Calculated properties

Calculations on a freestanding Hf0.5Zr0.5O2 membrane with (001) faces and 6 cation layers, derived from the polar oIII polymorph (Pca2_1) (polar along c, alternating Hf/Zr cation planes, 26 Å² surface cell with 2 H2O added per face, faces named after the polarization direction as cut) with one-shot HSE06 on r2SCAN+rVV10 orbitals and geometries (remark: the same calculation in r2SCAN+rVV10 missed its lab check; the film left that phase as it relaxed, and what it became depends on the search; rough, as the bare film leaves this phase) yield a [E(slab + n H2O) − E(bare slab) − n E(H2O)]/n of -1.208 eV.